Calculated properties

compound, case, method, remark, binding energy (positive if bound) relative to interstitial H 5.1 Å into the GaN (Fermi level at the VBM of GaN) [eV]
F on N's site with added H near the interface of Al2O3 on GaN(0001), "depth 4.7 Å in the GaN, Ga-polar (0001) face against Al2O3, interface 1", HSE06, one site in one model; its depth differs with its charge; not checked against measurements, -0.39